| Compound | Symmetry | System | Theory | Remark | Electron effective mass [m_e] | lab value |
|---|---|---|---|---|---|---|
| LuScY2O6 | Cm | - | r²SCAN+D3(BJ) | - | 1.65 | - |
| TaVNb2O10 | Pm | - | optB86b-vdW+U | - | 1.68 | - |
| Al6As2PSb3 | Cm | - | PBE+D3(BJ) | - | 0.12 | - |
| Al3GaTe2SeS | P3m1 | - | LDA | - | 0.43 | - |
| epsilon-gallium selenide | - | free-standing 2D crystal, 1 monolayer | PBE+D3(BJ) | - | 0.16 | - |
| cadmium chloride | R-3m | - | rVV10 | - | 0.33 | - |
| stishovite (silica) | - | - | PBEsol | - | 0.43 | SiO2 (amorphous): electron mass = 0.5 m_e (film, tunnelling effective mass, thermally grown thin oxide, Fowler-Nordheim tunnelling) |
| ZnSn3O4 | I4mm | - | PBE+D3(BJ)+U | - | 0.33 | - |
| CdI2-type tin diselenide | - | free-standing 2D crystal, number of layers: 2 | r2SCAN | - | 0.31 | - |
| Sr2PbAl3Ge3H3 | R3 | - | MS2 | - | 0.27 | - |
| In3Al2As4P | P1 | - | r²SCAN+D3(BJ) | - | 0.08 | - |
| MgCdGe2O6 | R3 | - | PBEsol | - | 0.26 | - |
| YInSSe2 | R3m | - | GLLB-SC | - | 0.64 | - |
| Mo3Se2STe3 | - | free-standing 2D crystal | rSCAN | - | 0.59 | - |
| SnGe3I8 | R-3m | - | rVV10 | - | 0.30 | - |
| Cd4P6ICl | C2 | - | r²SCAN+rVV10 | - | 0.33 | - |
| Ge2SSe | P21/m | free-standing 2D crystal, number of layers: 2 | rev-vdW-DF2 | doubtful | 1.49 | - |
| SnGeSi6O16 | Immm | - | PBE | - | 0.38 | - |
| BaNCSI | P21/m | - | revPBE | - | 1.18 | - |
| Hf4TiSnSiGeO16 | Pmmm | - | PBE | doubtful | 1.16 | - |
| In4TeSSe2 | Cm | - | r²SCAN+D3(BJ) | - | 0.11 | - |
| bismuth telluride | R-3m | free-standing 2D crystal, number of layers: 2 | PBE+D3(BJ) | - | 0.08 | - |
| P2S3 | C2/m | - | r²SCAN+D4 | doubtful: the gap is so narrow that the bands may be inverted | 0.35 | - |
| Sb3As5O12 | P1 | - | PBE+D3 | - | 1.01 | - |